DFT results

ωB97M-V/SMD//B3LYP-D4 gives the aqueous oxidation of the Si-Ge bond of SiH(GeH3)(SiH3)-GeH3 (a cluster model of SiGe) by H2O2 (3 further explicit waters, etchant at 1 mol/L, multistep oxidation) (remark: this method missed its lab check) a G(reactant complex) − G(separated reactants) at 25 °C of 28.9 kJ/mol, a Gibbs free energy change for forming the intermediate adduct from the separated reactants at 25 °C of 106.7 kJ/mol, a Gibbs energy of the second transition state relative to the separated reactants (Ge-O forms, Si-Ge breaks, O-O breaks and 2 H transfers, 25 °C) of 139.8 kJ/mol and a ΔG of the product complex vs. separated reactants (25 °C) of -382.9 kJ/mol.

r2SCAN-D4/SMD//B3LYP-D4 gives the aqueous cleavage of the B-O bond of BF2-OSi(OH)3 (a cluster model of borosilicate glass) by HF (3 further explicit waters, etchant at 1 mol/L, associative path) (remark: this method missed its lab check) a G(reactant complex) − G(separated reactants) at 25 °C of 7.9 kJ/mol, a Gibbs free energy change for forming the intermediate adduct from the separated reactants at 25 °C of -51.8 kJ/mol and a ΔG of the product complex vs. separated reactants (25 °C) of -44.0 kJ/mol.

LC-ωPBE-D3(BJ)/SMD//B3LYP-D4 gives Ti–N bond cleavage in Ti(OH)$_{3}$-NHTi(OH)$_{3}$ (a cluster model of an oxidized titanium nitride surface) by HBr in aqueous solution (pathway with the new ligand coordinating to the metal first, 3 additional explicit waters, preformed etchant complex at 1 mol/L) (remark: this method missed its lab check; includes the metal's uptake of water; the metal may hold too few waters; forms with a further bridge, which can be much lower, were left out) a G(reactant complex) − G(separated reactants) at 25 °C of -49.6 kJ/mol, a Gibbs free energy of the intermediate (bond intact, new non-water ligand on the metal) relative to the separated reactants at 25 °C of -35.1 kJ/mol, a Gibbs energy of the Ti–N cleavage transition state (TS2) at 25 °C measured from the reactants at infinite separation of -13.1 kJ/mol and a ΔG of the product complex vs. separated reactants (25 °C) of -79.9 kJ/mol.

PBE0-D3(BJ)/SMD//B3LYP-D4 predicts that the aqueous-phase peroxyacetic acid oxidation of the Ge-H bond in a Ge(SiH$_{3}$)$_{3}$-H cluster representing SiGe (single-step oxidation in 1 M etchant, 3 extra water molecules treated explicitly) (remark: this method missed its lab check) has a G(reactant complex) − G(separated reactants) at 25 °C of 24.1 kJ/mol, a G(TS) − G(separated reactants) at 25 °C for forming Ge-O and H-O while breaking Ge-H and O-O of 97.9 kJ/mol and a ΔG of the product complex vs. separated reactants (25 °C) of -329.8 kJ/mol.

PBE0-D3(BJ)/SMD//B3LYP-D4 predicts that the reaction of the F⁻ anion with Sc(OH)$_{2}$(H$_{2}$O)–NHSc(OH)$_{2}$(H$_{2}$O) (model compound for ScN) that cleaves the Sc–N linkage in water (explicit solvation by 3 further H2O, 1 mol dm⁻³ etchant, mechanism in which the metal first coordinates the new ligand) (remark: this method missed its lab check; includes the metal's uptake of water; the metal may hold too few waters; forms with a further bridge, which can be much lower, were left out) has a G(reactant complex) − G(separated reactants) at 25 °C of -21.7 kJ/mol, a Gibbs energy of activation Δ‡G for TS1 measured from the isolated reactants (formation of the Sc-F bond, 25 °C) of -0.3 kJ/mol, a Gibbs free energy of the intermediate (bond intact, new non-water ligand on the metal) relative to the separated reactants at 25 °C of -57.3 kJ/mol, a ΔG(TS2, Sc–N cleavage + H transfer) vs. separated reactants at 25 °C of -17.9 kJ/mol and a ΔG of the product complex vs. separated reactants (25 °C) of -97.3 kJ/mol.

r2SCAN-D4/SMD//B3LYP-D4 predicts that the aqueous cleavage of the Si-O bond of Si(OPO(OH)2)(OSiH3)2-OSiH3 (a cluster model of SiO2) by HF (3 further explicit waters, etchant at 1 mol/L, associative path) (remark: this method missed its lab check) has a G(reactant complex) − G(separated reactants) at 25 °C of -10.6 kJ/mol, a first transition-state free energy with respect to infinitely separated reactants (silicon–fluorine bond formation and hydrogen transfer, 25 °C) of 19.9 kJ/mol, a ΔG of the first intermediate (adduct) vs. separated reactants at 25 °C of -3.1 kJ/mol, a Gibbs free energy change from the isolated reactants to the second transition state (hydrogen transfer) at 25 °C of 7.9 kJ/mol, a Gibbs energy ΔG of the 2nd intermediate (addition complex) relative to the infinitely separated reactants at 25 °C of 11.6 kJ/mol and a ΔG‡ for Si-O bond cleavage via TS3 measured from the separated reactants at 25 °C of 19.4 kJ/mol.

ωB97M-V/SMD//B3LYP-D4 predicts that the aqueous cleavage of the Si-Si bond of SiH3-SiH3 (a cluster model of silicon) by water (helped by H3PO4) (microsolvated by 3 additional H2O, c(etchant) = 1 mol/L, direct path without an adduct) (remark: this method missed its lab check) has a G(reactant complex) − G(separated reactants) at 25 °C of 27.7 kJ/mol, a ΔG(TS1) vs. separated reactants (Si-O forms, Si-Si breaks, H transfer, 25 °C) of 143.2 kJ/mol, a G$_{rel}$ of the intermediate after bond scission and attachment of a new group to the center (25 °C, reference: separated reactants) of 127.1 kJ/mol, a ΔG‡ of TS2 (3 H transfers) measured from the separated reactants at 25 °C of 137.1 kJ/mol and a ΔG of the product complex vs. separated reactants (25 °C) of -50.8 kJ/mol.

ωB97M-V/SMD//B3LYP-D4 predicts that the wet-etch step in which aqueous H$_{3}$PO$_{4}$ breaks the Si-O bond of the arsenic-doped oxide model SiF$_{3}$-OAs(OH)$_{2}$ (3 additional explicit water molecules, 1 M etchant, associative mechanism) (remark: this method missed its lab check) has a G(reactant complex) − G(separated reactants) at 25 °C of 15.0 kJ/mol, a Gibbs energy of activation Δ‡G for TS1 measured from the isolated reactants (formation of the Si-O bond, 25 °C) of 26.6 kJ/mol, a ΔG of the first intermediate (adduct) vs. separated reactants at 25 °C of 15.6 kJ/mol, a ΔG‡(TS2) with respect to the separated reactants for Si–O bond formation at 25 °C of 39.7 kJ/mol, a Gibbs energy ΔG of the 2nd intermediate (addition complex) relative to the infinitely separated reactants at 25 °C of 25.3 kJ/mol and a relative Gibbs energy of intermediate 3 (adduct, 25 °C, separated reactants = 0) of 18.0 kJ/mol.

ωB97M-V/C-PCM//B3LYP-D4 gives the wet-etch step in which aqueous OH⁻ and N(CH$_{3}$)$_{4}$⁺ together break the Ge-Si bond of the SiGe model Ge(SiH$_{3}$)(OH)$_{2}$-SiH$_{3}$ (associative mechanism, 3 additional explicit waters, preformed etchant complex at 1 mol/L) (remark: this method missed its lab check) a G(reactant complex) − G(separated reactants) at 25 °C of -4.0 kJ/mol, a ΔG$_{TS1}$ vs. isolated reactants (Ge–O bond making plus 2 H transfers, T = 25 °C) of 21.7 kJ/mol, a ΔG of the first intermediate (adduct) vs. separated reactants at 25 °C of 5.6 kJ/mol, a Gibbs energy of the Ge–Si cleavage transition state (TS2) at 25 °C measured from the reactants at infinite separation of 47.8 kJ/mol, a Gibbs free energy of the second intermediate (bond cleaved, new group on the central atom) relative to the separated reactants at 25 °C of 41.5 kJ/mol and a free energy of the H-transfer transition state TS3 relative to the isolated reactants at 25 °C of 58.0 kJ/mol.

ωB97M-V/SMD//B3LYP-D4 gives the aqueous reaction in which ethaneperoxoic acid oxidizes SiH$_{2}$F-H at its Si–H bond (3 additional explicit water molecules, 1 M etchant, stepwise oxidation) (remark: this method missed its lab check) a G(reactant complex) − G(separated reactants) at 25 °C of 20.5 kJ/mol, a first transition-state free energy with respect to infinitely separated reactants (silicon–oxygen bond formation and hydrogen transfer, 25 °C) of 38.2 kJ/mol, a Gibbs free energy change for forming the intermediate adduct from the separated reactants at 25 °C of 37.5 kJ/mol, a relative Gibbs energy of TS2 at 25 °C (forming H-O, breaking Si-H and O-O, transferring H, separated reactants = 0) of 88.8 kJ/mol and a ΔG of the product complex vs. separated reactants (25 °C) of -427.3 kJ/mol.

DLPNO-CCSD(T)/CBS//B3LYP-D4 plus ωB97M-V/SMD solvation predicts that HF-mediated Si–O bond scission in the SiO$_{2}$ model cluster SiF$_{3}$-OSi(OH)$_{3}$ in water (3 additional explicit water molecules, 1 M etchant, associative mechanism) (remark: this method missed its lab check) has a G(reactant complex) − G(separated reactants) at 25 °C of 24.7 kJ/mol, a first transition-state free energy with respect to infinitely separated reactants (silicon–fluorine bond formation and hydrogen transfer, 25 °C) of 33.9 kJ/mol, a ΔG of the first intermediate (adduct) vs. separated reactants at 25 °C of 2.5 kJ/mol, a ΔG(TS2, Si–O formation + H transfer) vs. separated reactants at 25 °C of 35.8 kJ/mol, a Gibbs energy ΔG of the 2nd intermediate (addition complex) relative to the infinitely separated reactants at 25 °C of 29.9 kJ/mol and a relative Gibbs energy of intermediate 3 (adduct, 25 °C, separated reactants = 0) of 4.7 kJ/mol.

PBE0-D3(BJ)/SMD//B3LYP-D4 gives the Si–N bond-breaking step in wet etching of silicon nitride by aqueous HF in the presence of H$_{3}$O⁺ (Si(NH$_{2}$)-NH at one corner of a Si$_{4}$(NH)$_{6}$ cage cluster, H at the others) (with 3 extra waters treated explicitly, 1 mol L⁻¹ preassembled etchant, direct pathway involving no adduct) (remark: this method missed its lab check) a G(reactant complex) − G(separated reactants) at 25 °C of -37.6 kJ/mol, a transition-state free energy at 25 °C for silicon–fluorine bond formation, silicon–nitrogen bond cleavage and 2 hydrogen transfers, referenced to infinitely separated reactants of -17.5 kJ/mol and a ΔG of the product complex vs. separated reactants (25 °C) of -176.8 kJ/mol.

ωB97M-V/C-PCM//B3LYP-D4 gives the aqueous cleavage of the Si-N bond of SiF3-NHSiH3 (a cluster model of silicon nitride) by water (helped by HF) (3 further explicit waters, etchant at 1 mol/L, associative path) (remark: this method missed its lab check) a G(reactant complex) − G(separated reactants) at 25 °C of 36.1 kJ/mol, a ΔG of the first intermediate (adduct) vs. separated reactants at 25 °C of 32.5 kJ/mol, a ΔG‡ of TS2 (4 H transfers) measured from the separated reactants at 25 °C of 34.2 kJ/mol, a Gibbs energy ΔG of the 2nd intermediate (addition complex) relative to the infinitely separated reactants at 25 °C of -4.5 kJ/mol and a ΔG of the product complex vs. separated reactants (25 °C) of -37.2 kJ/mol.

LC-ωPBE-D3(BJ)/SMD//B3LYP-D4 gives the aqueous cleavage of the Si-N bond of Si(OH)3-N(SiH3)2 (a cluster model of silicon nitride) by NH2OH (by its O) (3 additional explicit water molecules, 1 M etchant, associative mechanism) (remark: this method missed its lab check) a G(reactant complex) − G(separated reactants) at 25 °C of 16.1 kJ/mol, a Gibbs energy of activation Δ‡G for TS1 measured from the isolated reactants (formation of the Si-O bond, 25 °C) of 49.4 kJ/mol, a ΔG of the first intermediate (adduct) vs. separated reactants at 25 °C of 43.4 kJ/mol, a Gibbs free energy change from the isolated reactants to the second transition state (hydrogen transfer) at 25 °C of 79.5 kJ/mol, a Gibbs energy ΔG of the 2nd intermediate (addition complex) relative to the infinitely separated reactants at 25 °C of 60.9 kJ/mol and a ΔG of the product complex vs. separated reactants (25 °C) of 4.9 kJ/mol.

PBE0-D3(BJ)/SMD//B3LYP-D4 predicts that the breaking of the gallium–oxygen bond by HF in water in the Ga(OH)$_{2}$(H$_{2}$O)–OZn(OH)(H$_{2}$O)$_{2}$ cluster model of indium, gallium, zinc or tin oxide (for example IGZO or ITO) (explicit solvation by 3 further H2O, 1 mol dm⁻³ etchant, mechanism in which the metal first coordinates the new ligand) (remark: this method missed its lab check; includes the metal's uptake of water; the metal may hold too few waters; forms with a further bridge, which can be much lower, were left out) has a G(reactant complex) − G(separated reactants) at 25 °C of -29.5 kJ/mol, a Gibbs energy of activation Δ‡G for TS1 measured from the isolated reactants (formation of the Ga-F bond, 25 °C) of 2.0 kJ/mol, a Gibbs free energy of the intermediate (bond intact, new non-water ligand on the metal) relative to the separated reactants at 25 °C of -25.0 kJ/mol, a Gibbs energy of the Ga–O cleavage transition state (TS2) at 25 °C measured from the reactants at infinite separation of 0.5 kJ/mol and a ΔG of the product complex vs. separated reactants (25 °C) of -18.6 kJ/mol.

PBE0-D3(BJ)/SMD//B3LYP-D4 predicts that Si-Si scission by OH⁻(aq) (Si model cluster: Si(OH)$_{3}$-SiH$_{3}$) (2 additional explicit water molecules, 1 M etchant, associative mechanism) (remark: this method missed its lab check) has a G(reactant complex) − G(separated reactants) at 25 °C of -27.8 kJ/mol, a first transition-state free energy with respect to infinitely separated reactants (silicon–oxygen bond formation and hydrogen transfer, 25 °C) of 25.0 kJ/mol, a ΔG of the first intermediate (adduct) vs. separated reactants at 25 °C of 8.2 kJ/mol, a ΔG$_{TS2}$ (Si-Si breaking, T = 25 °C, relative to the free reactants) of 8.6 kJ/mol, a Gibbs free energy of the second intermediate (bond cleaved, new group on the central atom) relative to the separated reactants at 25 °C of -28.1 kJ/mol and a free energy of the H-transfer transition state TS3 relative to the isolated reactants at 25 °C of -26.5 kJ/mol.